Computed values

Crystal	Symmetry	System	Theory	E_form [eV]
Cs2TeO2F4	C2/m	neutral O vacancy, 36-atom cell, from the pure elements	PBEsol	0.65
Pt2SnSb3	Pm	neutral platinum vacancy (next to 5 Sb and 1 Sn), 24 atoms per supercell, pure elements as reference	r²SCAN	3.30
CrIr2Rh	I4/mmm	neutral iridium vacancy, 32 atoms per supercell, pure elements as reference	r²SCAN	2.29
ordered Mg0.125Cd0.875Te	Fmm2	neutral tellurium vacancy (site 4 of 4), 32 atoms per supercell, pure elements as reference	r²SCAN	3.09